Computed values

formula, system, theory, remark, "infrared intensity (per cell, field normal to the surface) [km/mol]"
α-cristobalite SiO2(101) surface with 4.9 single silanol groups per nm², "band of the Ga-O stretch of O bonded to Ga and Hf (mixed with the bend of OH bonded to Hf; the lower in wavenumber of 2 such; 2 modes per cell) at the reacting site after the step Hf-O-H* + GaMe3 → Hf-O-GaMe2* + CH4 (earlier: HfCl4 binds at O-H and loses Cl as HCl, then H2O replaces the grafted group's Cl with OH, releasing HCl (three times)), 1.6 nm² per periodic cell", r2SCAN+rVV10, "not checked against measurements; the product may have lower forms; less sure, as it couples to atoms that were held", 79